When PdWNbZr [Immm, orthorhombic] (+2% uniaxial strain along [010], other dimensions held) is calculated with OFR2, the density of states within about 0.2 eV of the Fermi level is 0.861 states/eV per atom. We ran PET-OMAD-S (machine-learned potential) on Al4MgAgLa [P4/mmm, tetragonal] (on the lattice of LaAgMgIn4) (remark: without LO-TO splitting) and found that its highest zone-center phonon frequency is 223 cm⁻¹. We ran HSE06+D3(BJ) on HfTeS4 [C2/m] and found that its calculated band gap is 1.3 eV. When CaRb2Cl2I2 [I4/mmm, tetragonal] (-1% biaxial strain in the (001) plane) is calculated with r2SCAN, the lowest optical phonon at the zone centre (negative if imaginary) is 33.41 cm⁻¹, the mean electronic relative permittivity is 2.812, the long-wavelength refractive index (mean over directions) is 1.677 and the birefringence (extraordinary less ordinary index) is 0.033. We ran HISS on AlPt2La2 [Immm, orthorhombic] and found that its volume is 23 Å³ per atom. We ran r2SCAN on CaZn4 [I4/mmm] (on the lattice of CaAl4) and found that its resistivity times mean free path, ρλ (along c) is 12.02 10⁻¹⁶ Ω m². When NbCuO3 [C2/m, monoclinic] (+1.6% biaxial strain in the (001) plane) is calculated with r2SCAN (remark: doubtful), the static dielectric constant is 18. When β-Al2TiO5 [Cmcm] (-2% uniaxial strain along [001]) is calculated with HISS, the calculated smallest direct gap is 5.751 eV. We ran PBEsol+D3(BJ) on ZnHgSe2 [P3m1, trigonal] (remark: doubtful: it includes the strain energy of another functional's geometry) and found that its formation energy is -0.3 eV per atom. When TeSO6 [R-3] (on the lattice of TeSeO6) is calculated with DD-RSH-CAM, the calculated band gap is 3.0 eV. When CaSrSSe [R3m, rhombohedral] is calculated with LC-ωPBE, the calculated smallest direct gap is 8.809 eV. When ZrY2N3 [C2/m, monoclinic] is calculated with HSE06, the volume is 13 Å³ per atom.